Calculated properties

gaseous SiHEt3, name: triethylsilane / ωB97M-V without VV10//ωB97X-D3(BJ) (remark: not checked against measurements) / mean static electronic polarizability 15.2 Å³
gaseous MoO2HCl, name: chlorohydridodioxomolybdenum / ωB97M-V without VV10//ωB97X-D3(BJ) (remark: not checked against measurements) / mean static electronic polarizability 8.71 Å³
gaseous OsS3, name: osmium trisulfide / ωB97M-V without VV10//ωB97X-D3(BJ) (remark: not checked against measurements) / mean static electronic polarizability 15.5 Å³
gaseous InOI, name: iodooxoindium / ωB97M-V without VV10//ωB97X-D3(BJ) (remark: not checked against measurements) / mean static electronic polarizability 11.1 Å³
gaseous NEtMe, name: ethylmethylaminyl radical / ωB97M-V without VV10//ωB97X-D3(BJ) (remark: not checked against measurements) / mean static electronic polarizability 7.40 Å³
gaseous GeF2(NH2)2, name: diaminodifluorogermane / ωB97M-V without VV10//ωB97X-D3(BJ) (remark: not checked against measurements) / mean static electronic polarizability 6.79 Å³
gaseous GeCl3(OH), name: trichloro(hydroxy)germane / ωB97M-V without VV10//ωB97X-D3(BJ) (remark: not checked against measurements) / mean static electronic polarizability 11.1 Å³
gaseous PtH, name: platinum monohydride / ωB97M-V without VV10//ωB97X-D3(BJ) (remark: not checked against measurements) / mean static electronic polarizability 5.37 Å³
gaseous TeF5, name: tellurium pentafluoride / ωB97M-V without VV10//ωB97X-D3(BJ) (remark: not checked against measurements) / mean static electronic polarizability 6.26 Å³
gaseous AuMe3(PMe3), name: trimethyl(trimethylphosphine)gold / ωB97M-V without VV10//ωB97X-D3(BJ) (remark: not checked against measurements) / mean static electronic polarizability 21.9 Å³
gaseous InMe(dmp), name: (3-dimethylaminopropyl)(methyl)indium / ωB97M-V without VV10//ωB97X-D3(BJ) (remark: not checked against measurements) / mean static electronic polarizability 19.9 Å³
gaseous TaO2F, name: fluorodioxotantalum / ωB97M-V without VV10//ωB97X-D3(BJ) (remark: not checked against measurements) / mean static electronic polarizability 5.99 Å³
gaseous NbCl4, name: niobium tetrachloride / ωB97M-V without VV10//ωB97X-D3(BJ) (remark: not checked against measurements) / mean static electronic polarizability 14.9 Å³
gaseous CFCl2I, name: dichlorofluoroiodomethane / ωB97M-V without VV10//ωB97X-D3(BJ) (remark: not checked against measurements) / mean static electronic polarizability 11.4 Å³
gaseous SnCl3(OSiH3), name: trichloro(siloxo)tin / ωB97M-V without VV10//ωB97X-D3(BJ) (remark: not checked against measurements) / mean static electronic polarizability 15.8 Å³
gaseous BH3(NHMe2), name: (dimethylamine)trihydridoboron / ωB97M-V without VV10//ωB97X-D3(BJ) (remark: not checked against measurements) / mean static electronic polarizability 8.21 Å³